Calculated properties

* SnO in Fm-3m: LDA (remark: doubtful: it includes the strain energy of another functional's geometry) energy per atom referenced to the Pmn21 structure 346.2 meV atom⁻¹
* MgZnO2 in P3m1: r2SCAN (remark: doubtful: it includes the strain energy of another functional's geometry) energy per atom referenced to the Pmn21 structure -0.28 meV atom⁻¹
* Cu2ZnSnS4 in I-42m: r2SCAN energy per atom referenced to the Pmn21 structure -5.69 meV atom⁻¹
* CuAu-ordered GaAlN2 in P-4m2: PW91 (remark: doubtful: it includes the strain energy of another functional's geometry) energy per atom referenced to the Pmn21 structure 9.53 meV atom⁻¹
* HGaO2 in #58: PBE energy per atom referenced to the Pmn21 structure 12.37 meV atom⁻¹
* Ga2NAs in #160: rSCAN (remark: doubtful: it includes the strain energy of another functional's geometry) energy per atom referenced to the Pmn21 structure 155.8 meV atom⁻¹